Compound, Symmetry, Functional, Result
CsLa4InTe4, P2/m, r2SCAN+rVV10, calculated band gap Eg 0.00 eV
WTeSe, P63mc, DFT (r2SCAN), r2SCAN electronic dielectric constant 13.23